Calculations on CoRh2 [P-62m] with r2SCAN yield a ρ_calc of 11.18 g cm⁻³, an energy relative to competing phases of 51 meV per atom, a cohesive energy Ec of 5.15 eV/atom and a density of states at the Fermi level of 0.97 per eV per atom.